Computed values

An O atom (bonded to 1 In, 1 Ga and 1 Zn; 3.66 Å from the defect) at an O vacancy (charge +2; the missing O was bonded to 1 In, 1 Ga and 1 Zn; nearest metals Ga at 1.8 Å, Zn at 1.8 Å, In at 2.2 Å, Zn at 2.8 Å and Zn at 3.3 Å) in low-density amorphous structure of InGaZnO<sub>4</sub> at 5.53 grams per cubic centimetre was studied in r2SCAN (remark: such values missed their lab check; a learned potential made the glass; the sign means little, as η is near 1), where its ¹⁷O quadrupole coupling C_Q (eQV_zz/h) equals -3.67 MHz and its electric-field-gradient (EFG) asymmetry η equals 0.98.